Simulation summary

Crystal & Space group & Case & Functional & Remark & Result \\
\hline
YSO & Cmce, orthorhombic & neutral Cu$_{\mathrm{i}}$, 36-atom supercell & PBEsol0 & - & calculated gap between filled and empty levels 0.000 eV \\
α-PbO2-type germanium dioxide & Pbcn, orthorhombic & Be$_{\mathrm{Ge}}$, substituted fraction x = 1/16 & RS-DDH & doubtful: the k-mesh, or the interpolation on it, may be too coarse & calculated gap between filled and empty levels 0.743 eV \\
AuAg$_{5}$Te$_{8}$ & I$\bar{4}$, tetragonal & - & SCAN+rVV10 & - & calculated gap between filled and empty levels 0.000 eV \\
MgB$_{2}$C$_{2}$ & Pnnm, orthorhombic & neutral C$_{\mathrm{B}}$, 60-atom supercell & LC-ωPBE & - & calculated gap between filled and empty levels 4.404 eV; largest spin moment on one atom 0.259 μB \\
Li$_{6}$Nb$_{2}$PO$_{6}$ & P1, triclinic & well-separated dopants & HISS & - & calculated gap between filled and empty levels 1.493 eV \\
ordered AlP$_{0.25}$As$_{0.75}$ & Pmn2$_{1}$, orthorhombic & neutral v$_{\mathrm{As}}$ (site 3 of 3), 32-atom supercell & HSE06 & - & calculated gap between filled and empty levels 0.000 eV \\
Ta$_{4}$Co$_{5}$Sb$_{5}$ & I$\bar{4}$, tetragonal & neutral v$_{\mathrm{Ta}}$, 28-atom supercell & LDA & - & calculated gap between filled and empty levels 0.037 eV \\
La$_{3}$FeO$_{6}$ & Cmc2$_{1}$, orthorhombic & N$_{\mathrm{O}}$ (site 3 of 4), dopant: N, 8.33% & PBE0 & - & calculated gap between filled and empty levels 2.735 eV; net spin moment of the cell 9 μB; largest spin moment on one atom 3.588 μB \\
ordered MoS$_{1.5}$Te$_{0.5}$ & P$\bar{3}$m1, trigonal & neutral v$_{\mathrm{Te}}$, 36-atom supercell & rev-vdW-DF2 & - & calculated gap between filled and empty levels 0.000 eV \\
2H-silver aluminate & - & Cr$_{\mathrm{Ag}}$, substituted fraction x = 1/8 & AM05+U & - & calculated gap between filled and empty levels 0.052 eV \\
SrAg$_{2}$SiTe$_{4}$ & I222, orthorhombic & In$_{\mathrm{Si}}$, substituted fraction x = 1/4 & vdW-DF3-opt2 & - & calculated gap between filled and empty levels 0.000 eV \\
galena (PbS) & Fm-3m & Tl substituting for Pb, 1 in 16 & LDA & - & calculated gap between filled and empty levels 0.000 eV \\
Ta$_{3}$Al$_{2}$C & P4$_{1}$32, cubic & - & TM & - & calculated gap between filled and empty levels 0.000 eV \\
ordered InP$_{0.5}$As$_{0.5}$ & P3m1, trigonal & Si$_{\mathrm{P}}$ (site 3 of 4), substituted fraction x = 1/12 & AM05 & - & calculated gap between filled and empty levels 0.000 eV \\
InBiO$_{4}$ & Cmmm, orthorhombic & S$_{\mathrm{O}}$ (next to 2 Bi and 1 In), substituted fraction x = 1/16 & optB86b-vdW & doubtful: the k-points may have missed a band edge, or a crossing of bands & calculated gap between filled and empty levels 0.026 eV \\
Hf4ZrS10 & C2/m & As substituting for S (site 1 of 5), 10% As & rev-vdW-DF2 & - & calculated gap between filled and empty levels 0.000 eV \\
ordered Zr$_{0.5}$Ti$_{0.5}$SeTe & - & nanosheet & HSE06 & - & calculated gap between filled and empty levels 0.046 eV \\
In$_{3}$Al$_{3}$P$_{5}$Sb & Cm, monoclinic & neutral v$_{\mathrm{P}}$ (site 1 of 5), 36-atom supercell & r2SCAN & - & calculated gap between filled and empty levels 0.000 eV \\
Ag2SnSe3 & Fdd2 & Mn substituting for Ag (site 1 of 3), 1 in 8 & r2SCAN & doubtful: the moment doesn't fit the electron count, so bands are partly filled on this k-mesh & calculated gap between filled and empty levels 0.000 eV \\
In$_{7}$AsSb$_{6}$ & I$\bar{4}$m2, tetragonal & neutral v$_{\mathrm{In}}$ (site 2 of 4), 28-atom supercell & r2SCAN & - & calculated gap between filled and empty levels 0.000 eV \\
Ga$_{8}$PGeAs$_{5}$Sb & P1, triclinic & well-separated dopants & r2SCAN & - & calculated gap between filled and empty levels 0.000 eV \\
Zn4KP3 & R-3m & sulfur on the phosphorus site (6-fold site), 1 of 12 replaced & PBEsol & - & calculated gap between filled and empty levels 0.000 eV \\
Pd$_{2}$TlSe$_{3}$ & P$\bar{3}$m1, trigonal & Cd$_{\mathrm{Tl}}$, substituted fraction x = 1/6 & HSE06 & - & calculated gap between filled and empty levels 0.000 eV \\
Al$_{6}$C$_{3}$N$_{2}$ & R$\bar{3}$m, rhombohedral & S$_{\mathrm{C}}$ (6-fold site), substituted fraction x = 1/12 & HSE06 & - & calculated gap between filled and empty levels 0.092 eV; largest spin moment on one atom 0.000 μB \\
In$_{6}$AlN$_{7}$ & R3m, rhombohedral & - & r2SCAN & - & calculated gap between filled and empty levels 0.153 eV \\
Ga$_{2}$Al$_{4}$As$_{5}$Sb & Cm, monoclinic & Ge$_{\mathrm{As}}$ (site 2 of 5), substituted fraction x = 1/15 & HSE06 & - & calculated gap between filled and empty levels 0.000 eV \\
CuInCl$_{4}$ & I$\bar{4}$, tetragonal & - & DD-r2SCANH & - & calculated gap between filled and empty levels 4.063 eV \\
Na$_{2}$MnTeO$_{6}$ & R3, rhombohedral & vanadium dopant on a Mn site, substituted fraction x = 1/4 & HSE12s & - & calculated gap between filled and empty levels 3.733 eV; net spin moment of the cell 10 μB; largest spin moment on one atom 2.894 μB \\
SnGe9Si6 & R3m & neutral Ge vacancy (site 7 of 9), 48-atom cell & HSE06 & - & calculated gap between filled and empty levels 0.000 eV \\
ordered Cd$_{0.25}$Hg$_{0.75}$S$_{0.5}$Te$_{0.5}$ & R3m, rhombohedral & As$_{\mathrm{S}}$ (site 2 of 2), dopant: As, 12.5% & MS1 & - & calculated gap between filled and empty levels 0.000 eV \\
TiSe5 & Cmcm & - & rVV10 & - & calculated gap between filled and empty levels 0.000 eV \\
UCu$_{2}$P$_{2}$O$_{10}$ & C2/m, monoclinic & - & HSE06 & - & calculated gap between filled and empty levels 3.819 eV; largest spin moment on one atom 0.778 μB \\